μ-Nb6Fe7 in R-3m, No. 166, +1% isotropic strain within the (0001) plane
functional: PBE
average volume per atom: 14.2 Å^3/atom